Computed values

At the DFT (PBEsol) level, CrPtF₆ [P3̄1c] shows a net magnetization of 0.50 μB per atom.
At the DFT (r2SCAN) level, CrTi₂ZrN₄ [R3m] shows a net magnetization of 0.27 μB per atom.